Simulation summary

* Ga3Te4 (Fd-3m): GGA-PBEsol average DOS within approximately ±0.4 eV of the Fermi level 0.305 states/eV per atom, GH 10.65 GPa, polycrystalline Young's modulus (Hill) 29.78 GPa, C11 53.22 GPa, C12 46.79 GPa, C44 22.32 GPa
* PbSi2S (Cm), external pressure of 1.5 GPa: rev-vdW-DF2 average DOS within approximately ±0.4 eV of the Fermi level 0.312 states/eV per atom
* Pt3Fe (P4/mmm), +3.6% equibiaxial strain in (001): GGA-PBE average DOS within approximately ±0.4 eV of the Fermi level 0.991 states/eV per atom, maximum atom-resolved spin moment 3.318 μB, strain energy 26.11 meV/atom, mean in-plane normal stress in the tension-positive convention 6.976 GPa; vs measured: unstrained Pt3Fe (Pm-3m): ordered moment 3.3 μB (for Fe)
* V12AlSn3 (Pmmm), +2.25% equibiaxial strain in (100): r²SCAN average DOS within approximately ±0.4 eV of the Fermi level 1.127 states/eV per atom, mean in-plane normal stress in the tension-positive convention 4.757 GPa